Crystal; Space group; System; Theory; Remark; Result
ScBa₂O₃Cl; P4/nmm, No. 129; -; DFT-PBEsol; -; "harmonic average of the effective mass of holes over crystal directions 2.416 mₑ; G_VRH 38.84 GPa; Hill Young's modulus EH 98.97 GPa; single-crystal elastic constant C11 141.8 GPa; single-crystal elastic constant C12 66.55 GPa"
Tl2ICl; Amm2; -; r2SCAN+rVV10; -; harmonic average of the effective mass of holes over crystal directions 0.379 mₑ
PbCd₄S₅; R3m, No. 160; -; DFT-PBEsol; -; harmonic average of the effective mass of holes over crystal directions 1.032 mₑ
Zn₄MgSSe₄; R3m, No. 160; -; DFT-PBEsol; -; "harmonic average of the effective mass of holes over crystal directions 0.311 mₑ; G_VRH 24.94 GPa; Hill Young's modulus EH 66.07 GPa; single-crystal elastic constant C11 103.3 GPa; single-crystal elastic constant C12 44.64 GPa"
TeSe₃O₈; Ama2, No. 40; -; rVV10; doubtful; harmonic average of the effective mass of holes over crystal directions 1.572 mₑ
PbGeTeO₆; P312, No. 149; -; DFT-PBEsol; -; "harmonic average of the effective mass of holes over crystal directions 0.652 mₑ; G_VRH 50.58 GPa; Hill Young's modulus EH 131.6 GPa; single-crystal elastic constant C11 240.8 GPa; single-crystal elastic constant C12 110.3 GPa"
B1 SrO; -; P = 12 GPa; DFT-PBEsol; doubtful; harmonic average of the effective mass of holes over crystal directions 0.926 mₑ
In₂Si₂TeS₅; Cm, No. 8; -; HSE06+D3(BJ); -; "harmonic average of the effective mass of holes over crystal directions 0.710 mₑ; G_VRH 22.33 GPa; Hill Young's modulus EH 56.31 GPa; maximum zone-centre vibrational frequency of the computational cell 592.0 cm^-1; mixing energy relative to InSiTe₃ and InSiS₃ in the P3̄1m structure 15.98 meV/atom; Poisson's ratio (Voigt–Reuss–Hill average) 0.261"
TiHfZnMgN₄; P2/m, No. 10; -; rSCAN; doubtful; harmonic average of the effective mass of holes over crystal directions 0.780 mₑ
CdMg₃STe₃; R3m, No. 160; -; rev-vdW-DF2; -; harmonic average of the effective mass of holes over crystal directions 0.328 mₑ
BaSrBiSbO6; Cm; -; r2SCAN+D4; -; "harmonic average of the effective mass of holes over crystal directions 0.889 mₑ; maximum zone-centre vibrational frequency of the computational cell 684.3 cm^-1"
SnPb3S8; R-3; -; r2SCAN+rVV10; -; harmonic average of the effective mass of holes over crystal directions 0.179 mₑ
Zn₅CdSTe₅; Cm, No. 8; -; DFT-PBEsol; -; "harmonic average of the effective mass of holes over crystal directions 0.226 mₑ; G_VRH 22.01 GPa; Hill Young's modulus EH 57.69 GPa; maximum zone-centre vibrational frequency of the computational cell 290.6 cm^-1; Poisson's ratio (Voigt–Reuss–Hill average) 0.310; isotropic aggregate VP 3.772 km/s"
MgCr2SnO6; R3; -; DFT-HSE06; -; "harmonic average of the effective mass of holes over crystal directions 2.627 mₑ; maximum site-projected spin moment 2.632 Bohr magnetons"
Sn₄PbTe₅; R3̄m, No. 166; -; DFT-r2SCAN; doubtful; harmonic average of the effective mass of holes over crystal directions 0.044 mₑ
Ge₂HfO₄; P4₂/mbc, No. 135; -; N12; doubtful; harmonic average of the effective mass of holes over crystal directions 1.779 mₑ